{"compound": "CH3N(CH2)NH2 adsorbed on the Mo (110) facet", "method": "r²SCAN+rVV10//rev-vdW-DF2", "remark": "the same calculation in rev-vdW-DF2 missed its lab check", "formation energy E_f with respect to gaseous CH4, NH3 and H2 [eV]": 1.70}
{"compound": "SiH3SiH* on Si-terminated C54-TiSi2(111)", "method": "optB88-vdW//rev-vdW-DF2", "remark": "the same calculation in rev-vdW-DF2 missed its lab check", "ΔE_form (ref. SiH4(g) and H2(g)) [eV]": -0.40}
{"compound": "IrO(acac) adsorbed on the Ir(111) surface", "system": "acac: acetylacetonate", "method": "r²SCAN+rVV10//rev-vdW-DF2", "remark": "the same calculation in rev-vdW-DF2 missed its lab check", "ΔEf [Ir(s), CH4(g), H2O(g), H2(g) reference] [eV]": 6.50}
{"compound": "N on O's site in amorphous InGaZnO4 of low density (5.24 g/cm³)", "system": "at an O site originally bonded to Ga at 1.82 Å, Ga at 1.89 Å, Zn at 2.03 Å, Fermi level at the conduction band minimum, against ½N2 and ½O2", "method": "r²SCAN", "remark": "a learned potential made the glass; not checked against measurements, and a related check on crystals missed; a single hole may be bound too weakly; one site in one model", "E_f (q = 0) [eV]": 4.55}
{"compound": "Ti(C2H4)Br3 adsorbed on Al-terminated γ-TiAl(110)", "method": "optB88-vdW//rev-vdW-DF2", "remark": "the same calculation in rev-vdW-DF2 missed its lab check", "ΔEf [Ti(s), HBr(g), CH4(g), H2(g) reference] [eV]": -4.25}
{"compound": "HCO adsorbed on the Al/Co termination of CoAl(110)", "method": "RPBE//rev-vdW-DF2", "remark": "the same calculation in rev-vdW-DF2 missed its lab check", "formation energy E_f with respect to gaseous CH4, H2O and H2 [eV]": 1.60}
{"compound": "substitutional nitrogen impurity (N_O) in amorphous In-Ga-Zn-O of composition In:Ga:Zn = 3:1:2", "system": "site average, EF at the conduction-band edge, referenced to ½N2 and ½O2", "method": "HSE", "remark": "a learned potential made the glass; not checked against measurements, and a related check on crystals missed; a single hole may be bound too weakly", "E_f (q = 0) [eV]": 4.69}
{"compound": "CH2CH adsorbed on the Co/Si termination of CoSi(100)", "method": "optB88-vdW//rev-vdW-DF2", "remark": "the same calculation in rev-vdW-DF2 missed its lab check", "ΔE_form (ref. CH4(g) and H2(g)) [eV]": 1.40}
{"compound": "PH2 adsorbate on Mo5Si3(110), Si-terminated", "method": "r²SCAN+rVV10//rev-vdW-DF2", "remark": "the same calculation in rev-vdW-DF2 missed its lab check", "ΔE_form (ref. PH3(g) and H2(g)) [eV]": -1.94}
{"compound": "O-site F in amorphous In-Ga mixed oxide ([In]:[Ga] = 1:1)", "system": "O site with d(O–Ga) = 2.02 Å and d(O–In) = 2.09, 2.17, 2.33 Å in the defect-free cell, εF at CBM, μ = ½E(F2) and ½E(O2)", "method": "HISS", "remark": "a learned potential made the glass; not checked against measurements; one site in one model; the ion has left its site, so it's more like an interstitial near a neutral vacancy", "E_f (q = -1) [eV]": -0.26}
{"compound": "N on O's site in amorphous In-Zn oxide (In:Zn = 5:1)", "system": "at an O site originally bonded to Zn at 2.07 Å, In at 2.16 Å, In at 2.19 Å, In at 2.33 Å, Fermi level at the conduction band minimum, against ½N2 and ½O2", "method": "HISS", "remark": "a learned potential made the glass; not checked against measurements, and a related check on crystals missed; one site in one model; includes a lasting rearrangement of the glass", "E_f (q = +1) [eV]": 5.62}
{"compound": "F on O's site in amorphous In-Ga-Zn oxide (In:Ga:Zn = 1:4:1)", "system": "at an O site originally bonded to Zn at 1.96 Å, Zn at 1.98 Å, Ga at 2.02 Å, In at 2.17 Å, Fermi level at the conduction band minimum, against ½F2 and ½O2", "method": "HSE", "remark": "a learned potential made the glass; not checked against measurements; one site in one model", "E_f (q = +1) [eV]": -0.55, "E_f (q = -1) [eV]": 0.01}